DFT results

* an As vacancy near the interface of Al2O3 on Ga-terminated GaAs(001), 1.7 Å into the GaAs from interface 1, the upper cation-terminated (001) face of GaAs against Al2O3: HISS (remark: one site in one model; the defect moves or rebonds away from this site; includes a wider rearrangement of the stack; a lower state of another sort isn't counted; the same calculation in HSE06 missed its lab check) transition level above valence band of GaAs (+1/-1) 1.12 eV